Calculations on TbBeGe in P6_3/mmc, No. 194 with r²SCAN yield a r2SCAN resistivity of a square wire of width 8 nm at room temperature of 33.8 μΩ cm.
With r²SCAN, we obtain for InBi in P4/nmm a r2SCAN resistivity of a square wire of width 8 nm at room temperature of 65.6 μΩ cm.
With r²SCAN, we obtain for In3GeTe4 in R-3m, No. 166 a r2SCAN resistivity of a square wire of width 8 nm at room temperature of 105.0 μΩ cm.
Calculations on BaWRe2N6 in Amm2 with r²SCAN yield a r2SCAN resistivity of a square wire of width 8 nm at room temperature of 121.5 μΩ cm.